Simulation summary

DFT-r2SCAN run on Sr3P14 [P21/c], (12-1) surface (remark: perhaps lowered by a distortion) finished: γ_surf = 0.36 J/m²
DFT-r2SCAN run on Cu₂GaAlSe₄ [I4̄] finished: net magnetization = 0.00 μ_B/atom
HSE06 with spin-orbit coupling run on SrSiTeO6 [P312] finished: calculated VBM–CBM gap = 5.42 eV
r2SCAN+rVV10 run on Ag₂AsSe₃ [Imm2] finished: bulk modulus B = 44 GPa